{"formula": "BaLiAs", "sg": "P-6m2", "case": "Mg substitutional on Li (MgLi)", "xc": "r²SCAN+rVV10 with HSE06 band edges", "number of unpaired electrons in the +1 charge state": 0.00, "number of unpaired electrons in the 0 charge state": 1}
{"formula": "MnBaB2O5", "sg": "P21/c", "xc": "r²SCAN+U", "NN B–O separation [Å]": 1.34, "NN Mn–O separation [Å]": 2.08, "NN Ba–O separation [Å]": 2.72}
{"formula": "SnTl2TeO6", "sg": "P-31c", "xc": "HSE06", "calculated electronic band gap of a single layer [eV]": 4.02}
{"formula": "(010) La3SbO3 surface", "sg": "C2/m", "case": "outermost layer La3SbO3, subsurface La3SbO3", "xc": "r²SCAN", "energy of occupied surface states above the valence band maximum [eV]": 0.25, "onset of empty surface states below the bulk CB edge [eV]": 0.52, "mean in-plane tensile surface stress [N/m]": 0.0}
{"formula": "(100) Rh4YSi2 surface", "sg": "Pnma", "case": "outermost layer Rh, subsurface Y", "xc": "r²SCAN", "displacement of surface rhodium atoms away from the middle of the slab [Å]": -0.06}
{"formula": "bixbyite Sc2O3", "case": "B substitutional on O (BO)", "xc": "DD-RSH-CAM", "zero-phonon line for hole capture in charge state +2 [eV]": 4.75, "E_rel (h⁺ capture at q = +2) [eV]": 0.99, "average phonon energy for hole capture in charge state +2 [meV]": 66, "S (Huang–Rhys, lower bound) for h⁺ capture at q = +2": 15.1, "classical barrier for nonradiative hole capture in charge state +2 [eV]": 3.54, "Eem (radiative h⁺ capture, initial charge +2) [eV]": 3.75}
{"formula": "(010) Ti2ScN3 surface", "sg": "Immm", "case": "outermost layer Ti2ScN3, subsurface Ti2ScN3", "xc": "r²SCAN", "specific surface energy [J m-2]": 1.44}
{"formula": "(110) Ti2KH2F11 surface", "sg": "P-1", "case": "outermost layer F (out of 3 F), subsurface H, F, 2 F (out of 3 F) and K", "xc": "r²SCAN", "energy of occupied surface states above the valence band maximum [eV]": 0.13, "mean in-plane tensile surface stress [N/m]": 0.1}
{"formula": "PdMn3O8", "sg": "R-3m", "xc": "r²SCAN+U+rVV10", "cell volume per atom [A^3/atom]": 10.7}
{"formula": "Y2ScIrGa3Ge2", "sg": "Amm2", "case": "(010) surface, ending in Y over Ge", "xc": "r²SCAN", "displacement of surface yttrium atoms away from the middle of the slab [Å]": -0.10}
{"formula": "Li4GeO4", "sg": "Cmcm", "case": "interstitial H (H_i)", "xc": "DD-RSH-CAM", "ε(1+/1-) − Ev [eV]": 6.36, "Ec − ε(1+/1-) [eV]": 2.30}
{"formula": "(100) half-Heusler CoTiAs surface", "case": "outermost layer a half-occupied layer of Co, subsurface TiAs", "xc": "r²SCAN", "displacement of surface cobalt atoms away from the middle of the slab [Å]": -0.25}
{"formula": "Er2Ge2O7", "sg": "P41212", "case": "Er vacancy, in the growth that favours it most", "xc": "r²SCAN with HSE06 band edges", "formation energy at the VBM for charge state +1 [eV]": 5.19, "formation energy at the VBM for charge state -1 [eV]": 8.16, "formation energy at the VBM for charge state -2 [eV]": 10.08, "formation energy at the VBM for charge state -3 [eV]": 12.97}
{"formula": "(011) Co2As surface", "sg": "Amm2", "case": "outermost layer Co, subsurface As, Co and Co", "xc": "r²SCAN", "WF [eV]": 4.50}
{"formula": "C8H9CoNO6", "sg": "P-1", "case": "(010) surface, ending in N over H", "xc": "r²SCAN+rVV10", "specific surface energy [J m-2]": 0.27}
{"formula": "bixbyite In2O3", "sg": "Ia-3", "case": "pair made of a Mg substitutional on In and a Zr substitutional on In (MgIn–ZrIn)", "xc": "HSE06", "complex binding energy for EF = Ev + Eg/2 (energy cost of separating the pair) [eV]": 0.48, "complex binding energy for n-type limit, EF = Ec (energy cost of separating the pair) [eV]": 0.48, "complex binding energy for neutral pair from neutral constituents (energy cost of separating the pair) [eV]": 2.32}